TASK gives an O vacancy with added H and F near the interface of SiO2 on the polar faces of 4H-SiC (in a-SiO2 0.9 Å from interface 1, the Si-face 4H-SiC(0001)/a-SiO2 interface) (remark: one site in one model; a metastable level in HSE06; the same calculation in HSE06 missed its lab check) a +2/+1 CTL referenced to the 4H-SiC VBM of 2.05 eV.

TASK gives a Si dangling bond (backed by three C) with added SH near the interface of Al2O3 on 4H-SiC(0001) (0.9 Å deep in 4H-SiC, interface 1, Si-face (0001) 4H-SiC/Al2O3) (remark: one site in one model; a metastable level in HSE06; a lower structure may be missing; the passivant also bonds to other atoms; the passivant doesn't stay bonded at the defect; the defect moves or rebonds away from this site; its depth differs with its charge; the same calculation in HSE06 missed its lab check) a +2/+1 CTL referenced to the 4H-SiC VBM of 0.10 eV.